DFT results

gas-phase reaction CH3CHCCCH2 → CH3CCCCH + H2; transition-state theory on r²SCAN-D4//PBE0-D3(BJ) with Lindemann falloff (remark: the same calculation in ωB97M-V missed its lab check on main-group rates); log₁₀ of the unimolecular rate constant k_uni (s⁻¹) at 300 °C in 100 Pa of N2: -16.5
cobalt monosilicide (CoSi) (P213), vanadium on the Si site; r²SCAN + defect scattering theory (remark: not checked against measurements; only the initial slope, as a whole at.% may add far less; may not be converged with the cell's size); residual resistivity increase per at.% of defects, dilute limit: 51.6 μΩ cm per at.%
clean Ir(111) surface, surface Ir atom (bonded to 9 Ir, and to S of the adsorbate; 0.1 Å above the adsorbate-free surface's top heavy atom; one of 3 alike) beside reacted COS (split into CO (on Ir) and S (on Ir)), 0.98 nm⁻² coverage; r²SCAN on r²SCAN+rVV10 geometries (remark: other products may be lower); Bader effective charge of iridium in the ground state: 0.02 e; Bader charge on core-ionised Ir, counting the hole's positive charge: -0.13 e; spread of the Ir 4f7/2 initial-state shifts across like atoms (highest minus lowest): 0.06 eV
3C-SiC (F-43m), Cd on C's site, charge +1, 3 unpaired electrons, no free-carrier scattering, 1e20 defects/cm³; HSE06 (partly with r²SCAN force constants) + T-matrix and Boltzmann transport (remark: the same calculation in r2SCAN missed its lab check on dopants that give free carriers; leaves out scattering by the defect's spin or reorientation; may not be converged in the phonon mesh; from a small supercell, whose images affect the defect strongly); κL (300 K, defect mass perturbation only): 203 W/m·K
low-cristobalite SiO2 (101) facet terminated by single silanols at 4.9/nm², C atom (in C6H16HfN2; bonded to 3 H and N; one of 2 alike) of the adsorbed product of the step O-Hf(NEtMe)3* + H → O-Hf(NEtMe)2* + HNEtMe (earlier: Hf(NEtMe)4 binds at O-H and loses NEtMe as HNEtMe), 0.61 nm⁻² coverage; HSE06 ΔSCF on r²SCAN+rVV10 geometries (remark: not checked against measurements; the product may have lower forms); binding-energy offset of the C 1s photoemission line from that of C bonded to one N and 3 H in Hf(NMeEt)4 gas: 0.13 eV
the aqueous cleavage of the Si-N bond of Si(NH2)3-NHSi(OH)3 (a cluster model of silicon nitride) by water (helped by H3PO4), 3 further explicit waters, etchant at 1 mol/L, associative path; ωB97M-V/SMD//B3LYP-D4 (remark: this method missed its lab check; the change with temperature is unreliable; probably overstates the barrier, as another protonated group would leave first; another path, with a much lower barrier, may be taken instead; ωB97M-V's Si-N barriers are far below those from measured etch rates); largest free energy barrier at 80 °C measured from the reactants or any preceding on- or off-pathway minimum: 85.9 kJ mol⁻¹; log₁₀(k_TST/s⁻¹) per bond (80 °C, [etchant] = 1 M): 0.2; largest free energy barrier at 160 °C measured from the reactants or any preceding on- or off-pathway minimum: 85.3 kJ mol⁻¹; log₁₀(k_TST/s⁻¹) per bond (160 °C, [etchant] = 1 M): 2.7
clean Si(001)-(2×1) under +1.5% biaxial strain, reaction N (adatom) + Si (top layer) → N (top layer) + Si (adatom) (an adatom's exchange into the top layer), 2.44 nm² slab cell; transition-state theory on HSE06-D3(BJ)//r²SCAN+rVV10 (remark: not checked against measurements; its electronic state is in doubt); common logarithm of the reaction rate constant over the barrier (s⁻¹) at T = 400 °C: 4.1; common logarithm of the reaction rate constant over the barrier (s⁻¹) at T = 600 °C: 6.1; common logarithm of the reaction rate constant over the barrier (s⁻¹) at T = 800 °C: 7.4; common logarithm of the reaction rate constant over the barrier (s⁻¹) at T = 1000 °C: 8.3
antipolar orthorhombic (Pbca) HfO2 doped with 3.12 cat.% Ca, charge-compensated by oxygen vacancies on 1.56% of the O sites, zero stress, one Hf31CaO63 special quasirandom structure (SQS); r²SCAN+rVV10; volume per cation: 33.08 Å^3
non-crystalline Al2O3 with 7.2 surface OH groups per square nanometer, Mo(CO)6 adsorbed on a full inhibitor layer of (dimethylamino)trimethylsilane (bound by SiMe3(NMe2) + H* → SiC3H9* + C2H7N; 2.7 per nm²), less one molecule per cell,, 1.11 nm² surface unit cell, gas-phase pressure of 10 Pa; transition-state theory on r²SCAN+rVV10 (remark: not checked against measurements; one patch of a glass that a learned potential made; the slab has a lower form; with estimated vibrations); common logarithm of the fraction of sites occupied by the intact molecule at equilibrium at 250 °C, disregarding reactions: -6.7
gaseous Cr(CO)3, name: tricarbonylchromium; binary-encounter-Bethe (BEB) theory on Hartree-Fock orbitals with an ωB97M-V threshold (remark: not checked against measurements; Hartree-Fock's electronic state may differ from DFT's; a ground state's spin is unsure); total electron-impact ionization cross section at the peak: 11.3 Å²; electron energy at the peak of the ionisation cross section: 94 eV
Si-O bond-breaking step in wet etching of low-k SiCOH (modeled by the Si(CH3)(OH)2-OH cluster) by HF in water, plus 3 explicit H2O, etchant conc. 1 M, proceeding associatively; ωB97M-V/C-PCM//B3LYP-D4 (remark: this method missed its lab check); overall free-energy barrier ΔG‡ (25 °C, largest climb from the reactants or any earlier minimum): 76.1 kJ mol⁻¹; log₁₀(k_TST/s⁻¹) per bond (25 °C, [etchant] = 1 M): -0.5
amorphous InGaZnO4 with a low mass density of 5.24 g cm⁻³, Ga atom (bonded to 5 O; 3.92 Å from the defect) at interstitial H (charge -1; as H on metal; nearest metals Zn at 1.7 Å, Zn at 1.8 Å, In at 3.1 Å, In at 3.4 Å and Zn at 3.7 Å); HSE06 on r²SCAN geometries (remark: such values missed their lab check; a learned potential made the glass; the structure isn't a minimum in HSE06; usually not the lowest form at this charge; includes a lasting rearrangement of the glass); gallium-71 quadrupolar coupling C_Q: -15.1 MHz